Calculated properties

Sc2Te4Ti (Cmmm, #65) | PET-OMat-S (machine-learned potential) | formation energy: -1.02 eV per atom